* monoclinic HfO2 (P21/c), Si on Hf's site next to interstitial F, charge -1: r2SCAN (remark: such values missed their lab check, which had only other elements) Hf 4f binding energy shift from the defect-free crystal in the initial-state approximation, for one atom 3.4 Å from the defect centre (lower value of 2 site types at this distance) -0.29 eV, Hf 4f BE shift vs. defect-free bulk in the initial-state approximation (single atom 3.4 Å from the defect centre, higher-valued of 2 environments at this distance) 0.12 eV, Hf 4f binding-energy shift from the defect-free crystal in the initial-state approximation (average of 2 atoms 3.5 Å from the defect center) -0.34 eV, initial-state chemical shift of the hafnium 4f binding energy for one atom 3.7 Å from the centre of the defect, referenced to the perfect lattice -0.34 eV